Computed values

## MnFeRhGe (manganese iron rhodium germanide) (space group F-43m)
r2SCAN results
volume: 12.6 Å³ per atom

## CaTi2O4 (space group Cmcm), +4.5% shear strain between [100] and [001]
r2SCAN results
mean distance to the nearest neighbour: 2.044 Å
shortest distance from O to its first shell of neighbours: 1.967 Å
longest distance from O to its first shell of neighbours: 2.436 Å

## intermetallic MnCo2Al3 (space group P4/mmm)
PBEsol results
remark: without LO-TO splitting
top optical phonon: 411 cm⁻¹

## C14H24CoN2O15As4 (space group C2/c), on the lattice of C14H24CoN2O15P4
PBEsol+SOC results
remark: doubtful: the run may have ended in a false, metastable or unconverged electronic or spin state
computed band gap: 0.00 eV